Simulation summary

bare TiN(100), surface Ti atom (bonded to 5 N, and to Cl of the adsorbate; 0.1 Å below the adsorbate-free surface's top heavy atom; one of 4 alike) beside intact adsorbed HfCl4, coverage 0.86 per nm² by RPBE ΔSCF on r²SCAN+rVV10 geometries (remark: its lab check passed, but had no case like this; its calibration, in a metal, may not carry over) -> Ti 2p3/2 core-level binding energy relative to EF (calibrated against one experimental peak) 454.78 eV
bare C54-TiSi2(001), surface Ti atom (bonded to 8 Si, and to O of the adsorbate; level with the adsorbate-free surface's top heavy atom) beside intact adsorbed H2O2, coverage 0.64 per nm² by r²SCAN ΔSCF on r²SCAN+rVV10 geometries (remark: its lab check passed, but had no case like this; the thin slab distorts; the surface is metastable, as it has a lower form; its calibration, in a metal, may not carry over; at best metastable, as a reacted form is lower) -> Ti 2p3/2 core-level binding energy relative to EF (calibrated against one experimental peak) 453.96 eV